Computed values

formula & space group & system & method & remark & result \\
\hline
Zr$_{3}$Rh$_{2}$Ga$_{4}$ & No. 174 & pressure: 4 GPa & r2SCAN meta-GGA & - & average DOS within approximately ±0.2 eV of the Fermi level 0.342 states/eV per atom \\
HfFeRhIn & No. 216 & - & DFT (PBEsol) & - & bulk modulus B$_{0}$ 191 GPa \\
carbon diselenide & No. 136 & - & r2SCAN+D3(BJ) & doubtful & electron effective mass m* 1.07 mₑ \\
NbSn$_{2}$S$_{6}$ & No. 12 & under uniaxial strain of -1.5% in the [001] direction & DFT-LDA & - & calculated bandgap 0.00 eV \\